[DFT (r2SCAN)] TlCu2Br3 (Cmcm): energy of formation = -0.6 eV/atom
[r2SCAN+rVV10] Tl2CdGeTe4 (I-42m, #121): hole mass in the heaviest direction = 1.92 mₑ, holes' distance to the next band at their edge = 0.57 eV, electrons' least distance to the next band, among the states near their edge = 0.86 eV, holes' least distance to the next band, among the states near their edge = 0.51 eV, complexity factor of the holes = 1.5
[DFT (r2SCAN)] FePd3H (Pm-3m, #221): density = 10.29 g/cm³, energy above competing phases = 15 meV/atom, cohesive energy = 3.99 eV/atom, states at Fermi level = 0.26 per eV per atom
[r2SCAN+rVV10] K2AgAsBr6 (Fm-3m, #225): net moment = 0.0 μB/atom
[Boltzmann equation in r2SCAN+rVV10] K4ZnP2 (R-3m, #166): mean lattice thermal conductivity at 300 K by the Boltzmann equation in r2SCAN = 1.60 W/(m K)
[r2SCAN+rVV10] LaAuSb (P-6m2): net moment = 0.0 μB/atom
[DFT (r2SCAN)] Y2MgPd2 (P4/mbm, #127): net moment = 0.0 μB/atom
[DFT (r2SCAN)] La2Cu2Br (P-6m2, #187): net moment = 0.0 μB/atom